Simulation summary

With harmonic transition-state theory on RPBE//rev-vdW-DF2, we obtain for the reaction Ru(dmbd)(CO)* → Ru(dmbd)* + CO* on Ru(0001) (dmbd: 2,3-dimethylbutadiene) a decadic logarithm of the forward rate coefficient in s⁻¹ at 200 °C of 13.0, a decadic logarithm of the forward rate coefficient in s⁻¹ at 300 °C of 13.1, a decadic logarithm of the forward rate coefficient in s⁻¹ at 400 °C of 13.1 and a log10 kb (s⁻¹ per site, unit coverages) at 300 °C of 6.1.

With harmonic transition-state theory on r2SCAN+rVV10//rev-vdW-DF2, we obtain for the reaction C₂H₄* + O* → CH₂CH* + OH* on the Mo(111) surface (remark: the same calculation in rev-vdW-DF2 missed its lab check on barriers) a lg(kf/s⁻¹) at 200 °C, site-normalised, unit coverages of 1.4, a lg(kf/s⁻¹) at 300 °C, site-normalised, unit coverages of 3.4, a lg(kf/s⁻¹) at 400 °C, site-normalised, unit coverages of 4.8 and a log10 kb (s⁻¹ per site, unit coverages) at 300 °C of 7.7.